Calculated properties

r2SCAN+rVV10 with HSE06 band edges gives R-3m CaGa2As2(10-14) on Immm CsS(101) a valence band offset E_v(CaGa₂As₂) − E_v(CsS) of 3.01 eV and a conduction band offset E_c(CaGa₂As₂) − E_c(CsS) of 0.705 eV.

r2SCAN+rVV10 with HSE06 band edges predicts that cubic MgAl₂O₄ (111)/trigonal MgAl₂C₂ (0001) has a valence band offset E_v(MgAl₂O₄) − E_v(MgAl₂C₂) of -3.92 eV and a conduction band offset E_c(MgAl₂O₄) − E_c(MgAl₂C₂) of 0.820 eV.

r2SCAN+rVV10 gives R-3c Zr3O(0001) on Pmc21 InGaN2(010) [wurtzite (10-10)] (remark: this method failed a lab check: work of separation) a work of separation of 3.88 J/m2.

r2SCAN+rVV10 with HSE06 band edges gives trigonal CaMg₂Sb₂ (0001) contacted by cubic Ir (111) (remark: this method failed a lab check: a barrier's change between two metals on one substrate) an n-type barrier height of 0.299 eV and a p-type barrier height of 0.876 eV.

r2SCAN+rVV10 predicts that P63/mmc Ti2AlC(0001) on P21/m HfSe3(001) has a shortest nearest-neighbour distance across the interface of 2.42 angstrom and an interfacial dipole shift of 0.0405 eV.

r²SCAN predicts that TiFe in Pm-3m, cubic has a G of 117 GPa and a Young's modulus of 295 GPa.

r2SCAN+rVV10 predicts that cubic Au (111)/rhombohedral KLuS₂ (0001) (remark: this method failed a lab check: work of separation) has a work of separation of 0.479 J/m2.

r²SCAN predicts that L21 Cu₂TiAl has a B_0 of 150 GPa.

r2SCAN+rVV10 gives cubic Pt (100)/tetragonal Ca₄As₂O (001) a shortest nearest-neighbour distance across the interface of 2.52 angstrom and an interfacial dipole shift of 3.21 eV.

r2SCAN+rVV10 predicts that triclinic Nb₂Se₉ (001)/tetragonal Ba₃TiS₅ (001) has a work of separation of 0.888 J/m2, a shortest nearest-neighbour distance across the interface of 2.20 angstrom and an interfacial dipole shift of 1.89 eV.

r2SCAN+rVV10 with HSE06 band edges predicts that hexagonal BaTiSi₃O₉ (0001)/cubic Si (111) has a valence band offset E_v(BaTiSi₃O₉) − E_v(Si) of -3.09 eV and a conduction band offset E_c(BaTiSi₃O₉) − E_c(Si) of 0.863 eV.

r2SCAN+rVV10 gives orthorhombic TiSi (001)/SnSe (100) [Pnma] a shortest nearest-neighbour distance across the interface of 2.37 angstrom and an interfacial dipole shift of 0.375 eV.

r2SCAN+rVV10 with HSE06 band edges gives tetragonal Sr₂TiO₄ (001)/tetragonal Cu₂WS₄ (001) a valence band offset E_v(Sr₂TiO₄) − E_v(Cu₂WS₄) of 1.38 eV and a conduction band offset E_c(Sr₂TiO₄) − E_c(Cu₂WS₄) of 2.61 eV.

r2SCAN+rVV10 predicts that rhombohedral CrCl₃ (0001)/cubic Si (111) has a shortest nearest-neighbour distance across the interface of 3.41 angstrom.

r2SCAN+rVV10 with HSE06 band edges predicts that monoclinic Ag₂SiS₃ (001) contacted by hexagonal WN (10-10) (remark: this method failed a lab check: a barrier's change between two metals on one substrate) has an n-type barrier height of 1.77 eV and a p-type barrier height of 0.742 eV.

r2SCAN+rVV10 with HSE06 band edges gives cubic ZnS (110) contacted by hexagonal C (0001) (remark: this method failed a lab check: a barrier's change between two metals on one substrate) an n-type barrier height of 1.32 eV and a p-type barrier height of 2.08 eV.